[WC] ScNiP (#62), (001) face, 7.0 Å thick film: average DOS within approximately ±0.2 eV of the Fermi level = 0.657 states/eV per atom
[DFT (LDA)] UBi2 (P4/nmm) (remark: not the ground state): average DOS within approximately ±0.2 eV of the Fermi level = 3.325 states/eV per atom, spin polarization near the Fermi level = 85.94 %, largest local magnetic moment (spin contribution) = 1.904 μB [experimental value: ordered moment 2.1 μB (for U, 80 K)]
[DFT (LDA)] ZrNiGe (#62), (010) face, 7.7 Å thick film: average DOS within approximately ±0.2 eV of the Fermi level = 0.893 states/eV per atom
[DFT (r2SCAN)] Ca2Cu4SiGe (P-3m1), (10-10) surface, 10.6 Å film (remark: doubtful): average DOS within approximately ±0.2 eV of the Fermi level = 0.407 states/eV per atom
[DFT-PBEsol] LaCoAl (#57), (100) face, 5.6 Å thick film: average DOS within approximately ±0.2 eV of the Fermi level = 0.727 states/eV per atom
[DFT (r2SCAN)] Sr2AgGa (#123), (110) face, 13.5 Å thick film (remark: doubtful): average DOS within approximately ±0.2 eV of the Fermi level = 0.793 states/eV per atom
[BEEF-vdW] TiW (#67), (110) face, 6.4 Å thick film: average DOS within approximately ±0.2 eV of the Fermi level = 1.589 states/eV per atom
[HISS] Y3Sc2 (#15): average DOS within approximately ±0.2 eV of the Fermi level = 1.413 states/eV per atom
[MGGAC] ZrIr2 (#141), (001) face, 6.2 Å thick film: average DOS within approximately ±0.2 eV of the Fermi level = 0.973 states/eV per atom
[r²SCAN+SOC] La2Sc (R32), (10-10) surface, 3.6 Å film: average DOS within approximately ±0.2 eV of the Fermi level = 2.228 states/eV per atom
[HISS] FeCo3 (#166), (11-20) face, 6.2 Å thick film: average DOS within approximately ±0.2 eV of the Fermi level = 0.143 states/eV per atom, spin polarization near the Fermi level = 52.18 %, largest local magnetic moment (spin contribution) = 3.382 μB
[hybrid DFT (HSE06)] Cu4Al (#87), (101) face, 9.2 Å thick film: average DOS within approximately ±0.2 eV of the Fermi level = 0.222 states/eV per atom
[DFT (r2SCAN)] Ru3PtGa4 (R-3m), (10-10) surface, 3.7 Å film: average DOS within approximately ±0.2 eV of the Fermi level = 0.560 states/eV per atom
[DFT (r2SCAN)] CrAl4 (#87), (100) face, 9.7 Å thick film: average DOS within approximately ±0.2 eV of the Fermi level = 0.385 states/eV per atom, spin polarization near the Fermi level = -10.28 %, largest local magnetic moment (spin contribution) = 3.558 μB
[AM05] CoCu3 (P-6m2), (11-20) surface, 7.5 Å film: average DOS within approximately ±0.2 eV of the Fermi level = 0.715 states/eV per atom, largest local magnetic moment (spin contribution) = 1.788 μB
[hybrid DFT (HSE06)] Mg2Ir2Si (P4/mbm), (100) surface, 6.1 Å film: average DOS within approximately ±0.2 eV of the Fermi level = 0.405 states/eV per atom
[hybrid DFT (HSE06)] Ni3Sn2 (R-3m), (10-11) surface, 17.6 Å film: average DOS within approximately ±0.2 eV of the Fermi level = 0.449 states/eV per atom
[DFT (r2SCAN)] NiCu2Al (I-4m2), (100) surface, 3.6 Å film: average DOS within approximately ±0.2 eV of the Fermi level = 0.532 states/eV per atom
[WC] TiAl8 (#139), (100) face, 8.6 Å thick film (remark: doubtful): average DOS within approximately ±0.2 eV of the Fermi level = 0.652 states/eV per atom
[r²SCAN+SOC] Hf2Zr3C2N3 (#139), (110) face, 9.2 Å thick film: average DOS within approximately ±0.2 eV of the Fermi level = 0.193 states/eV per atom
[WC] Fe5Co3 (#139), (100) face, 5.9 Å thick film: average DOS within approximately ±0.2 eV of the Fermi level = 0.865 states/eV per atom, spin polarization near the Fermi level = -47.01 %, largest local magnetic moment (spin contribution) = 2.754 μB
[DFT (LDA)] LaSnO (#129), (100) face, 8.1 Å thick film: average DOS within approximately ±0.2 eV of the Fermi level = 0.236 states/eV per atom
[r²SCAN+SOC] NbPt3Al2 (#123), (101) face, 10.9 Å thick film: average DOS within approximately ±0.2 eV of the Fermi level = 0.414 states/eV per atom
[BEEF-vdW] RhPdZnAl (P4mm): average DOS within approximately ±0.2 eV of the Fermi level = 0.322 states/eV per atom, average vF = 5.809 10⁵ m/s